{"formula": "bare cubic TaN(100), distorted", "case": "surface Ta atom (bonded to 5 N, and to Cl of the adsorbate; 0.7 Å below the adsorbate-free surface's top heavy atom; one of 2 alike) beside intact adsorbed ZrCl4, coverage 0.65 per nm²", "xc": "r²SCAN+rVV10", "remark": "the thin slab distorts; the surface is metastable, as it has a lower form", "shortest Ta-N bond distance [Å]": 2.14, "maximum Ta–N bond length [Å]": 2.31, "distance from surface Ta to the bonded Cl atom of the adsorbate [Å]": 2.54}